| compound | space group | case | functional | remark | result |
|---|---|---|---|---|---|
| WSe2 | - | sheet, on the lattice of WS2 | DFT-LDA | - | orientationally averaged effective hole mass (harmonic average) 0.524 m₀ |
| Hf2ZrTiO8 | Pmm2 | at 1.5 GPa | r2SCAN meta-GGA | - | orientationally averaged effective hole mass (harmonic average) 1.615 m₀ |
| ordered Ge0.5Si0.5O2 | P21/c | -1.2% biaxial strain in the (010) plane | DFT (PBE) | - | orientationally averaged effective hole mass (harmonic average) 1.370 m₀; strain energy Es 3.743 meV per atom; ⟨σ∥⟩ (tension positive) -5.554 GPa |
| aluminum oxide | R3m | -1.2% uniaxial strain along [0001] | PBE+D4 | - | orientationally averaged effective hole mass (harmonic average) 0.781 m₀; strain energy Es 1.516 meV per atom; uniaxial stress (tension positive) -4.480 GPa |
| paraelectric lithium niobate | R-3c | at 5 GPa | DFT (PBEsol) | doubtful | orientationally averaged effective hole mass (harmonic average) 1.696 m₀ |
| Li2HfWO6 | R3 | +1.2% uniaxial strain along [0001] | DFT (PBE) | - | orientationally averaged effective hole mass (harmonic average) 2.140 m₀; strain energy Es 0.906 meV per atom; uniaxial stress (tension positive) 2.437 GPa |
| Sc3GaAlN5 | I4mm | - | mBJ | - | orientationally averaged effective hole mass (harmonic average) 0.406 m₀ |
| Ta2Nb4O15 | Cm | - | DFT (PBEsol) | - | orientationally averaged effective hole mass (harmonic average) 2.022 m₀ |